Crystal & Symmetry & System & Theory & Result \\
\hline
Ti6Rh7Al16 & Fm-3m & neutral Ti vacancy, 29-atom cell & r2SCAN+rVV10 & electronic DOS in a window of about ±0.4 eV centered on the Fermi energy 0.562 states/eV per atom \\
Nb8Mo6IrRu & Fmmm & - & DFT-PBEsol & electronic DOS in a window of about ±0.4 eV centered on the Fermi energy 0.605 states/eV per atom; E$_{mix}$ (ref. Nb$_{4}$Mo$_{3}$Ru and Nb$_{4}$Mo$_{3}$Ir, both Pmmm) -1.358 meV per atom \\
orthorhombic Ga$_{2}$NbTa$_{3}$ & Amm2 & - & DFT-PBEsol & electronic DOS in a window of about ±0.4 eV centered on the Fermi energy 0.801 states/eV per atom; E$_{mix}$ (ref. Nb$_{2}$Ga and Ta$_{2}$Ga, both I4/mmm) 0.091 meV per atom \\
tetragonal Ni$_{4}$Y$_{2}$Ge$_{3}$Si & P$\bar{4}$m2 & neutral germanium on the nickel site (site 1 of 3), supercell of 30 atoms & DFT-r2SCAN & electronic DOS in a window of about ±0.4 eV centered on the Fermi energy 0.419 states/eV per atom \\
tetragonal ZnCu$_{6}$O$_{8}$ & I4/mmm & selenium on the oxygen site, 1-in-16 replacement & DFT-PBEsol & electronic DOS in a window of about ±0.4 eV centered on the Fermi energy 0.440 states/eV per atom \\
cubic IrMoNbZr & F$\bar{4}$3m & - & optB88-vdW & electronic DOS in a window of about ±0.4 eV centered on the Fermi energy 0.520 states/eV per atom \\
L12 Co$_{3}$V & - & arsenic on the vanadium site, 1-in-8 replacement & DFT-HSE06 & electronic DOS in a window of about ±0.4 eV centered on the Fermi energy 0.328 states/eV per atom \\
tetragonal RhIr$_{2}$Cr & P4/mmm & neutral iridium on the chromium site, supercell of 32 atoms & DFT-PBEsol & electronic DOS in a window of about ±0.4 eV centered on the Fermi energy 0.877 states/eV per atom; spin polarization near the Fermi level 22.82 %; total magnetization of the cell 7.546 Bohr magnetons; largest single-site spin moment (m$_{max}$) 1.646 Bohr magnetons \\